DFT results

When GePbCSn [R3m, rhombohedral] is calculated with LDA, the density of states within about 0.2 eV of the Fermi level is 0.189 states/eV per atom and the mean Fermi velocity is 4.816 10⁵ m/s.
When NbWS4 [Cm, monoclinic] ([001] axis strained uniaxially by +0.8%) is calculated with GFN1-xTB (tight binding), the density of states within about 0.2 eV of the Fermi level is 0.715 states/eV per atom, the energy relative to the unstrained cell is 0.439 meV/atom and the uniaxial stress, positive in tension is 1.101 GPa.
When Co2HfSi2 [I4/mmm, tetragonal] is calculated with r²SCAN, the density of states within about 0.2 eV of the Fermi level is 0.425 states/eV per atom.
When TiVC2 [R-3m, rhombohedral] (+2% biaxial strain parallel to (11-20), zero out-of-plane strain) is calculated with vdW-DF, the density of states within about 0.2 eV of the Fermi level is 0.456 states/eV per atom and the mean Fermi velocity is 3.788 10⁵ m/s.
When WC-type NbN is calculated with GGA-PBEsol, the density of states within about 0.2 eV of the Fermi level is 0.118 states/eV per atom, the shear modulus (Hill average) is 228.6 GPa, the Young's modulus (Hill average) is 560.5 GPa, the elastic constant C11 is 608.0 GPa, the elastic constant C12 is 223.5 GPa and the elastic constant C13 is 149.5 GPa. When NbN (phase not stated) is measured, the shear modulus is 156 GPa (isotropic average). When NbN (ε, hexagonal, P63/mmc) is measured, the Young's modulus is 480 GPa.
When Ag2CuAl2 [I4/mmm, tetragonal] (cell parameters taken from Co2CuAl2) is calculated with GGA-PBEsol (remark: doubtful), the density of states within about 0.2 eV of the Fermi level is 0.199 states/eV per atom.
We ran SCAN on GeZrSnS6 [P3m1, trigonal] (cell parameters taken from HfZrSnS6) and found that its density of states within about 0.2 eV of the Fermi level is 0.527 states/eV per atom.
We ran GGA-PBE on LiMg [P-6m2] (+1.5% biaxial strain in the (10-10) plane) and found that its density of states within about 0.2 eV of the Fermi level is 0.473 states/eV per atom, its mean Fermi velocity is 8.242 10⁵ m/s, its energy relative to the unstrained cell is 0.756 meV/atom and its mean in-plane stress, positive in tension is 0.389 GPa.
When NiCu [P-6m2, hexagonal] is calculated with GGA-PBEsol (remark: doubtful), the density of states within about 0.2 eV of the Fermi level is 0.820 states/eV per atom, the spin polarisation near the Fermi level is -15.97 % and the largest spin moment on one atom is 0.125 μB.
We ran RPBE on rock-salt ZrN [Fm-3m] (-1.5% biaxial strain in the (001) plane) and found that its density of states within about 0.2 eV of the Fermi level is 0.339 states/eV per atom, its mean Fermi velocity is 9.926 10⁵ m/s, its energy relative to the unstrained cell is 10.21 meV/atom and its mean in-plane stress, positive in tension is -9.206 GPa.
We ran PW91 on ZrVSe4 [P4/mmm] (remark: doubtful) and found that its density of states within about 0.2 eV of the Fermi level is 0.458 states/eV per atom and its spin polarisation near the Fermi level is 51.46 %.
We ran r²SCAN on LuVMo2 [P2/m, monoclinic] (cell parameters taken from ScVMo2) and found that its density of states within about 0.2 eV of the Fermi level is 0.877 states/eV per atom and its mean Fermi velocity is 4.272 10⁵ m/s.